Simulation summary

Within r2SCAN+U+rVV10, K2MnGeCl6 in P-1, No. 2 is found to have a distance to the next valence band of its spin of 0.36 eV. Within r2SCAN+U, Ba3ZnMo2O9 in C2 is found to have a distance to the next valence band of its spin of 0.08 eV. ScAlIrO6 in P-31c was studied in r2SCAN, where its distance to the next valence band of its spin equals 0.00 eV. Within r2SCAN+U, Ba2CuMnAl2F14 in C2/c, No. 15 is found to have a distance to the next valence band of its spin of 0.00 eV and a distance to the valence top of the other spin of 0.79 eV. Within r2SCAN+rVV10, RbCrP2Se4S3 in C2, No. 5 is found to have a distance to the next valence band of its spin of 0.00 eV. Within r2SCAN+U, Fe5O3F7 in C2, No. 5 is found to have a distance to the next valence band of its spin of 0.08 eV and a distance to the valence top of the other spin of 0.17 eV. PdGeF6 in P-31c was studied in r2SCAN, where its distance to the next valence band of its spin equals 0.00 eV. BaNi3(CO3)4 in R32, No. 155 was studied in r2SCAN+U, where its distance to the next valence band of its spin equals 0.25 eV. Within r2SCAN+U, Fe4(PO4)3(OH)3 in C2/c, No. 15 is found to have a distance to the next valence band of its spin of 0.04 eV. Within r2SCAN, CsAg2(SeO3)2 in P-1, No. 2 is found to have a distance to the next valence band of its spin of 0.21 eV. Within r2SCAN+U, CrVO4-type ferric orthophosphate is found to have a distance to the next valence band of its spin of 0.15 eV. ZnIrTaO6 in P42nm, No. 102 was studied in r2SCAN, where its distance to the next valence band of its spin equals 0.15 eV.